compound; symmetry; theory; net magnetic moment [μB/atom]
Co₃Ge; Pm-3m; r2SCAN; 1.20